Computed values

Task: estimate the PBEsol result for a single Sn adatom at a close-packed step of Ta(110).
Answer: d<sub>NN</sub>(Ta) at the step foot 2.86 Å, Bader charge at the foot of the step -0.45 e and Hirshfeld spin moment, absolute value, at the step's foot 0.00 μ_B